First-principles data

crystal, symmetry, case, method, remark, result
SiCl3N(CH3)2 adspecies on the Si termination of TaSi2(10-12), -, -, rev-vdW-DF2, this method missed its lab check on binding energies, adsorption free energy in the harmonic approximation at 200 °C and 10 Pa 0.65 eV; adsorption free energy in the harmonic approximation at 300 °C and 10 Pa 0.92 eV; adsorption free energy in the harmonic approximation at 400 °C and 10 Pa 1.19 eV
"Be-substituted rutile TiO2 with interstitial hydrogen (16-f.u. supercell, 1 Be_Ti, 2 H_i)", -, "lowest-energy arrangement identified, zero stress, space group P1, ideal rutile cell setting with a ≤ b", DFT (LDA), not checked against measurements; the rutile cell is partly reconstructed; the rutile cell can't hold a distortion that may lower it, "lattice parameter a 4.550 Å; cell parameter along the b axis 4.607 Å; c-axis lattice constant 2.910 Å; V per formula unit 30.49 Å³; maximum absolute deviation of the lattice angles α, β, γ from 90° 0.3 °"
H interstitial defect in amorphous InGaZnO4, -, -, HISS, "a learned potential made the glass; not checked against measurements; leaves out levels buried in the valence band; some of its traps are shallow in r2SCAN, and may ionise in a larger cell", "standard deviation over sites of the filled Kohn-Sham defect level (charge -1, as a hydroxyl beside two trapped electrons) 0.62 eV"
the gas-phase reaction GaH3(C2H4) → GaH3 + C2H4, -, -, CCSD(T)//PBE0-D3(BJ), a ligand is only loosely held, ΔH_diss(298 K) of the bond 34.1 kJ/mol
AlBr2Cl adsorbed on Al-terminated Al3Ti(110), -, -, rev-vdW-DF2, this method missed its lab check, "energy of adsorption (negative = exothermic) -2.16 eV; E_f (vs. Al(s), HBr(g), HCl(g), H2(g)) -5.15 eV"
reaction AlCpI* → Al(Cp)* + I* on Al/Rh-terminated RhAl(110), -, -, optB88-vdW//rev-vdW-DF2, this method puts whole depositions too far uphill, reaction energy at infinite separation of the adsorbed species -0.66 eV
selenium-doped InAs (F-43m) with a dopant concentration of 2.8×10²⁰ atoms/cm³ (1.56% of the arsenic replaced), -, "non-SOC calculation, ordered array of charge-neutral dopants, undoped r2SCAN+rVV10 cell parameters", DFT-r2SCAN, the same calculation in HSE06 missed its lab check; the sampled k-points may miss some valleys, εF − εv 1.319 eV; optical band gap widening 1.281 eV; optical m* for n-type carriers 0.236 m_0; Drude plasma frequency 1.27 eV
gas-phase reaction InCl2(OSiMe3) → InCl2 + OSiMe3, -, -, a collision-limit estimate on ωB97M-V//PBE0-D3(BJ), not checked against measurements, log10 of an upper bound on the high-pressure rate constant in s⁻¹ at 200 °C -20.1; log10 of an upper bound on the high-pressure rate constant in s⁻¹ at 300 °C -13.2; log10 of an upper bound on the high-pressure rate constant in s⁻¹ at 400 °C -8.2
a-Ga-Zn-O (Ga:Zn = 5:1) containing an O_i defect, -, "charge -2, as an oxide ion, with O bonded to Ga at 1.83 Å, Ga at 1.91 Å, Ga at 1.96 Å", DFT-r2SCAN, a learned potential made the glass, "ω_max of the defect (harmonic, host fixed) 670 cm-1; Bader charge on that O atom -1.34 e"
gaseous AlH(OMe)⁻, -, "singlet, anion of: hydrido(methoxo)aluminium", ωB97X-D3(BJ), -, Hirshfeld charge q(Al) -0.27 e; Hirshfeld charge of the lone H atom attached to the central Al atom -0.28 e; total Hirshfeld charge of the OCH₃ ligand -0.46 e
single S atom on freestanding graphene with a pore formed by removing one C₆ ring and replacing the 6 edge atoms with N, -, -, r2SCAN+rVV10, barely checked against measurements, energy required to remove the atom from its most stable site to the free-atom state 1.78 eV
Ta6Ga5, P63/mmc, r2SCAN structure, r2SCAN + Boltzmann transport with a constant mean free path, not checked against measurements, "[ρ(B) − ρ(0)]/ρ(0) (orbital, B ⊥ J, mean of three axes, Bλ = 100 T nm) 2.6 %; [ρ(B) − ρ(0)]/ρ(0) (orbital, B ⊥ J, mean of three axes, Bλ = 1000 T nm) 59 %; orbital magnetoresistance with field parallel to current (average of three axes, B times mean free path = 100 T nm) 1.5 %; orbital magnetoresistance with field parallel to current (average of three axes, B times mean free path = 1000 T nm) 23 %"